DFT results

With r2SCAN+SOC, we obtain for monoclinic MgVF5 (P21/c) a magnetic anisotropy constant of 0.026 MJ/m³ and a magnetic anisotropy energy of 0.014 meV per magnetic atom. Calculations on YMg4Co (Pmma) with r2SCAN+SOC yield a magnetic anisotropy constant of 0.069 MJ/m³ and a magnetic anisotropy energy of 0.056 meV per magnetic atom. Calculations on Ni12IrGe3 (P4/mmm) with r2SCAN+SOC yield a magnetic anisotropy constant of -1.71 MJ/m³ and a magnetic anisotropy energy of -0.32 meV per magnetic atom. Calculations on monoclinic Ni5Ga (C2/m) with r2SCAN+SOC yield a magnetic anisotropy constant of 0.48 MJ/m³, a magnetic anisotropy energy of 0.040 meV per magnetic atom, a magnetic anisotropy field of 2.8 T, a magnetic hardness parameter of 1.82 and a bound on the energy product of 37 kJ/m³. Calculations on monoclinic Fe2Ni8Rh (C2/m) with r2SCAN+SOC yield a magnetic anisotropy constant of 0.20 MJ/m³, a magnetic anisotropy energy of 0.016 meV per magnetic atom, a magnetic anisotropy field of 0.43 T, a magnetic hardness parameter of 0.42 and a bound on the energy product of 263 kJ/m³. With r2SCAN+SOC, we obtain for tetragonal NiPd6Zn2 (P42/mnm) a magnetic anisotropy constant of -0.044 MJ/m³ and a magnetic anisotropy energy of -0.035 meV per magnetic atom. Calculations on TiWCr (I4mm) with r2SCAN+SOC yield a magnetic anisotropy constant of 0.37 MJ/m³ and a magnetic anisotropy energy of 0.10 meV per magnetic atom. With r2SCAN+SOC, we obtain for tetragonal Mg4TiIn5 (P4/mmm) a magnetic anisotropy constant of 0.056 MJ/m³ and a magnetic anisotropy energy of 0.076 meV per magnetic atom.